freestanding ZrO2 membrane with (001) faces and 6 cation layers, derived from the polar oIII polymorph (Pca2_1), polar c axis, 1×2 supercell, 3 OH⁻ adsorbed on the positive surface and as many H⁺ on the negative surface per 53 Å² cell by r²SCAN+rVV10 (remark: not checked against measurements; sensitive to the arrangement of H; the k-mesh can miss a band edge) → ionisation energy (polarization's positive face) 6.98 eV, ionisation energy (polarization's negative face) 6.46 eV, electron affinity (polarization's positive face) 2.87 eV, electron affinity (polarization's negative face) 2.36 eV, theoretical band gap (counting any surface states) 4.1 eV
freestanding Hf0.5Zr0.5O2 membrane with (011) faces and 7 cation layers, derived from the polar oIII polymorph (Pca2_1), clean slab, c as the polar axis, Hf layers alternating with Zr layers by HSE06 on r²SCAN+rVV10 geometries (remark: not checked against measurements; it may have no barrier to the lower form; only metastable; the k-mesh can miss a band edge) → ionisation energy (polarization's positive face) 5.09 eV, ionisation energy (polarization's negative face) 7.06 eV, electron affinity (polarization's positive face) 1.50 eV, electron affinity (polarization's negative face) 3.47 eV, theoretical band gap (counting any surface states) 3.6 eV
freestanding HfO2 membrane with (100) faces and 6 cation layers, derived from the monoclinic P21/c polymorph, exchange of one O for 2 Cl on both faces, 1 per face per 27 Å² cell by r²SCAN+rVV10 (remark: the same calculation in HSE06 missed its lab check; the k-mesh can miss a band edge) → ionisation energy (from the bulk band edge, mean of both faces) 8.62 eV